First-principles data

formula	case	theory	remark	share of the conduction band edge on Mo [%]	spin splitting of the conduction band edge (minority minus majority) [eV]
Mo-substituted Zn2SnO4 (P4122) (6.25% Sn-site substitution, [Mo] = 7.7×10²⁰ cm⁻³)	non-SOC calculation, ordered array of neutral impurities, host at its undoped r2SCAN lattice constants	LAK on r²SCAN geometries	not checked against measurements	0.8	0.010